DFT results

MS-PBEl run on As₂Ni₈Sn in P-1, (1 0 0)-oriented surface, thickness t = 12.3 Å (remark: doubtful: it includes the strain energy of another functional's geometry) finished: surface energy = 1.44 J/m^2
HISS run on RaS₃Sr₂ in P-3m1, (10-10)-oriented surface, thickness t = 11.3 Å (remark: doubtful: it includes the strain energy of another functional's geometry) finished: surface energy = 1.12 J/m^2
r2SCAN+SOC run on CuGeAsSe in R3m, (11-20) surface, 5.9 Å film (remark: doubtful: it includes the strain energy of another functional's geometry) finished: surface energy = 0.57 J/m^2
r2SCAN run on N₂SbU₂ in I4/mmm, (1 0 1)-oriented surface, thickness t = 3.6 Å (remark: doubtful: it includes the strain energy of another functional's geometry) finished: surface energy = 1.21 J/m^2
HSE12 run on hcp Sn in P63/mmc, (0001) surface, 16.0 Å film (remark: doubtful: it includes the strain energy of another functional's geometry) finished: surface energy = 0.45 J/m^2; vs observed: Sn (I41/amd): mean surface energy = 0.685 J/m² (at the melting point)
PET-OMAD-S (machine-learned potential) run on Pt₃SSe₃Te₂ in Cm, (0 1 0)-oriented surface, thickness t = 5.8 Å (remark: doubtful: the cell's symmetry or starting geometry may have kept it from a lower structure) finished: surface energy = 0.88 J/m^2
PBEsol run on CaGeO₃ perovskite in Pnma, (0 0 1)-oriented surface, thickness t = 5.3 Å finished: surface energy = 0.96 J/m^2
PET-MAD-S 1.6 (machine-learned potential) run on Ag₃Mg₄Rh₂ in P-3m1, (10-10)-oriented surface, thickness t = 11.5 Å finished: surface energy = 1.53 J/m^2